DFT results

r²SCAN predicts that Mn₈Ge (Fmmm, No. 69) (remark: the magnetic order is undecided) has a magnetic moment per atom of 0.00 μB per atom.
derived from r²SCAN and from the RPA on the volume (on r²SCAN's orbitals) predicts that ordered Mg₀.₅Hg₀.₅Te (R3m, No. 160) has a relative shrinkage in the random-phase approximation (RPA) of 1.8 %.